DFT results

With r²SCAN with HSE06 band edges, we obtain for MoIr3 on 6H-SiC(000-1) (remark: this method failed its lab check) an electron Schottky barrier of 2.23 eV and a hole Schottky barrier of 0.68 eV.
Calculations on TiAl₂/Ga₂AsP (001) with r²SCAN with HSE06 band edges (remark: this method failed its lab check) yield an electron Schottky barrier of 0.76 eV and a hole Schottky barrier of 1.04 eV.
Calculations on Ho₂O₂Se (0001) contacted by LaH₂ (110) with r²SCAN+rVV10 with HSE06 band edges (remark: this method failed a lab check: a barrier's change between two metals on one substrate; 4f levels left out) yield an electron Schottky barrier of 0.60 eV and a hole Schottky barrier of 2.36 eV.
Calculations on Ti₂Ga/GaP (110) with r²SCAN with HSE06 band edges (remark: this method failed its lab check) yield an electron Schottky barrier of 1.08 eV and a hole Schottky barrier of 1.15 eV.